{"formula": "cubic Cs2 F6 Na1 Tl1", "sg": "Fm-3m, cubic", "xc": "r2SCAN", "E_f [eV per atom]": -2.69}
{"formula": "TiVP", "sg": "P-62m", "xc": "r2SCAN", "maximum magnetic moment on an individual atom [Bohr magnetons]": 1.15, "saturation magnetic polarisation J_s [T]": 0.35, "absolute spin polarisation at the Fermi level [%]": 9, "energy of the lowest non-ferromagnetic order relative to the ferromagnetic state [meV per magnetic atom]": 48}
{"formula": "monoclinic Li1 Na1 O3 Si1", "sg": "Cc, monoclinic", "xc": "r2SCAN", "shear modulus μ [GPa]": 44.9, "E-modulus [GPa]": 112}
{"formula": "monoclinic Ni1 S6 Ta3", "sg": "Cm, monoclinic", "xc": "r2SCAN", "calculated E_g [eV]": 0.00, "expt.": "Ni1 S6 Ta3 (P6322): band gap 0 eV (metallic, no gap)"}
{"formula": "monoclinic Ba2 Bi1 N2 Ta1", "sg": "P2_1/m, monoclinic", "case": "without spin polarization", "xc": "r2SCAN+rVV10", "bulk modulus [GPa]": 43}
{"formula": "triclinic Cu3 Mo1 O6", "sg": "P1, triclinic", "case": "compare: mixture", "xc": "LDA against the same mixture", "LDA energy relative to the mixture of competing phases [meV atom⁻¹]": 96}
{"formula": "K2CO3", "sg": "C2/c", "xc": "r2SCAN", "mass density [g cm⁻³]": 1.90, "energy above the convex hull of competing phases [meV atom⁻¹]": 82, "atomization energy per atom [eV per atom]": 4.80, "expt.": "K2CO3 (P21/c): density 2.43 g/cm³ (298 K)"}
{"formula": "cubic Ca1 Ni3 O4", "sg": "Pm-3n, cubic", "xc": "r2SCAN+U", "E_f [eV per atom]": -1.50}
{"formula": "tetragonal Ag1 As2 Nd1", "sg": "P4/nmm, tetragonal", "xc": "PBE", "remark": "4f moments left out", "magnetic moment [Bohr magnetons per atom]": 0.00}
{"formula": "tetragonal Na1 Rb2 Sb2 Sc1", "sg": "P-4m2, tetragonal", "xc": "HSE06", "calculated E_g [eV]": 1.73}
{"formula": "ilmenite (iron titanium trioxide)", "xc": "r2SCAN", "bulk modulus [GPa]": 200, "expt.": "bulk modulus 170 GPa (ilmenite)"}
{"formula": "orthorhombic Be1 F4 Fe1", "sg": "Cmcm, orthorhombic", "xc": "r2SCAN+U", "maximum magnetic moment on an individual atom [Bohr magnetons]": 3.43, "saturation magnetic polarisation J_s [T]": 0.00, "energy of the lowest non-ferromagnetic order relative to the ferromagnetic state [meV per magnetic atom]": -1}
{"formula": "monoclinic B2 Co1 Fe1", "sg": "P2_1/m, monoclinic", "xc": "r2SCAN", "volume [Å³/atom]": 7.8}
{"formula": "monoclinic potassium tetrabromomercurate(II)", "sg": "P2_1, monoclinic", "xc": "r2SCAN+rVV10", "mass density [g cm⁻³]": 4.18, "atomization energy per atom [eV per atom]": 2.58}
{"formula": "orthorhombic Cs3 Lu5 Sb6", "sg": "F222, orthorhombic", "xc": "HSE06", "calculated smallest direct band-gap energy E_g,dir [eV]": 1.01, "calculated band-gap energy (incl. SOC) [eV]": 1.01}
{"formula": "YNbPd2Sn2", "sg": "I-42d", "xc": "r2SCAN", "E_f [eV per atom]": -0.68}